* Cu2GeS2Se [Imm2], (010) surface, 16.8 Å film: HSE ionization potential (IP) 5.21 eV
* Si2CN4 [Aea2, orthorhombic], Ir replacing Si, 1-in-8 replacement: WC net spin magnetic moment per cell 1 Bohr magnetons, largest local magnetic moment (spin contribution) 0.460 Bohr magnetons
* Pt4TiS4Se6 [P3m1, trigonal], neutral Pt antisite on the Se site (site 3 of 6), 45 atoms/cell: r2SCAN+D3(BJ) average outward relaxation of the first-neighbor shell around the defect -0.149 Å, largest host-atom relaxation distance 0.346 Å
* GeAs2Te4 [R-3m, rhombohedral], ultrathin sheet, 1-layer-thick film: r2SCAN+rVV10 theoretical direct gap Eg,dir 0.651 eV
* YPo [Fm-3m, cubic], (001) slab, 12.5 Å slab: TM DOS near EF (about ±0.2 eV) 0.670 states/eV per atom
* PuBr3-type NdBr3: rVV10+SOC largest local magnetic moment (spin contribution) 2.883 Bohr magnetons, largest magnitude of the atomic orbital moment μL 1.101 Bohr magnetons
* intermetallic MgAu14Cu [P4/mmm, tetragonal], Zn replacing Au (site 4 of 5), 1-in-28 replacement: LDA DOS near EF (about ±0.4 eV) 0.293 states/eV per atom
* TiGeO4 [Pmmm, orthorhombic], N replacing O (next to 3 Ge), 3.12% N-doped: r²SCAN theoretical largest gap near EF 1.856 eV, theoretical HOMO-LUMO gap 1.856 eV
* titanium iron antimonide Ti10FeSb5 [C2, monoclinic], neutral Ti vacancy defect (15-fold site), 32-atom supercell, referenced to the pure elements: GGA-PBEsol defect formation energy 1.89 eV
* Al3N2As [P3m1, trigonal], neutral Li in an interstitial position, 36 atoms/cell: rev-vdW-DF2 DOS near EF (about ±0.4 eV) 0.099 states/eV per atom
* La2MoO6 [I41/acd], Cu substituting for Mo, 1 in 4: r²SCAN a-axis lattice constant 5.817 Å, lattice parameter c 31.87 Å, average bond length at the dopant site (4 nearest neighbors) 1.830 Å, change in cell volume per atom -0.197 %
* lithium tin sulfide LiSnS2 [R-3m, rhombohedral], (10-10) slab, 5.4 Å slab: WC (remark: doubtful) workfunction 4.78 eV
* La6As3TeSe2 [P-1, triclinic], neutral As vacancy defect (site 2 of 2), 36 atoms/cell: HSE DOS near EF (about ±0.4 eV) 0.369 states/eV per atom
* HfIn2 [P4/mmm], neutral C interstitial, 24-atom cell: LDA DOS near EF (about ±0.4 eV) 0.602 states/eV per atom
* manganese iron sulfide Mn3FeS6 [R-3, rhombohedral]: LDA DOS near EF (about ±0.4 eV) 0.868 states/eV per atom, spin polarization near EF -39.29 %, largest local magnetic moment (spin contribution) 3.154 Bohr magnetons
* intermetallic Sc2HfZn6 [P6/mmm, hexagonal], neutral Hf antisite on the Sc site, 27 atoms/cell: GGA-PBEsol DOS near EF (about ±0.4 eV) 0.663 states/eV per atom
* tantalum vanadium oxide Ta2VO6 [C2/m, monoclinic], (010) slab, 7.4 Å slab: TM electron affinity 3.05 eV
* intermetallic Ir4Rh4Ni [I4/mmm, tetragonal], (110) slab, 11.3 Å slab: r²SCAN DOS near EF (about ±0.2 eV) 1.239 states/eV per atom
* tantalum silicide Ta2Si [I4/mcm, tetragonal], Zn replacing Ta, 1-in-16 replacement: optPBE-vdW DOS near EF (about ±0.4 eV) 0.578 states/eV per atom
* intermetallic Sr8ZnAg [Cmmm, orthorhombic]: GGA-PBEsol longitudinal sound speed in the polycrystalline material 2.959 km/s, transverse wave speed cT in a polycrystalline solid 1.721 km/s, Debye temperature ΘD from the average sound velocity 163.8 K
* Ga6Te5Se [Cm, monoclinic]: r2SCAN+D4 formation energy -0.46 eV per atom
* MgMnRhPt [F-43m], (110) surface, 6.5 Å film: LDA net magnetization 1.02 Bohr magnetons per atom
* NbHf4C2N3 [I4mm, tetragonal], neutral H in an interstitial position, 50 atoms/cell: GGA-PBEsol DOS near EF (about ±0.4 eV) 0.279 states/eV per atom
* Ba2AuSi [R3m], (11-20) surface, 4.4 Å film: r²SCAN γ_surf 0.54 J/m²